Simulation summary

4H-silicon carbide [P63mc], fluorine dopant on a carbon site complexed with a gallium dopant on a silicon site, 4H polytype, charge +1, spin 1/2, on the hexagonal site of Si and the quasi-cubic site of C, about C1 symmetry, nucleus: Si with 4 C at 1.88 to 1.89 Å, 2.91 Å from the atom with the most spin by DD-PBE0 on HSE06 geometries (remark: this charge is never the stable one; the isotropic part lacks core polarization) → Si-29 contact hyperfine constant -31.6 MHz, silicon-29 dipolar hyperfine coupling constant (A∥ − A_iso)/2 -1.98 MHz